DFT results

Crystal; Functional; Energy from the start [eV]
Si: the Si(001) surface with 2 P and 2 H added, structure e972ed; PBEsol; 0.26
C: diamond with 4 H added, in charge state −1, structure dd8465; PBEsol; -1.70
MoS2: monolayer MoS2 with 1 Mo and 3 Si added, structure fa14d1; PBEsol; -0.45
SiC: 4H-SiC with 3 C added and 1 Si removed, structure 1ddd65; PBEsol; -4.62
HfO2: monoclinic HfO2 with 1 F, 3 O and 1 Si added, and 1 Hf removed, in charge state −1, structure 18b832; PBEsol; -2.59
WSe2: monolayer WSe2 with 2 Nb added, and 1 Se and 2 W removed, structure f5fe5d; PBEsol; -3.51
GaN: GaN with 2 N added, in charge state +1, structure 8ef8e0; PBEsol; -0.77
ZrO2: monoclinic ZrO2 with 2 O, 1 Si and 1 H added, and 1 Zr removed, in charge state −1, structure e72acb; PBEsol; -0.88
InP: InP with 1 Be, 1 Mg and 2 H added, and 2 In removed, structure fbc613; PBEsol; 0.09
Cu(111) surface with 2 added Si and 2 added H (configuration 203104); PBEsol; -1.20
AlN: AlN with 1 C and 2 O added, and 2 N removed, in charge state −2, structure 9422a0; DFT (r2SCAN); -2.10
Al2O3: α-Al2O3 with 1 N added and 3 O removed, in charge state +1, structure f6ee39; DFT (r2SCAN); -0.26
SiO2: α-quartz with 1 N and 2 Si added, and 1 O removed, in charge state −1, structure d25f5e; DFT (r2SCAN); -1.93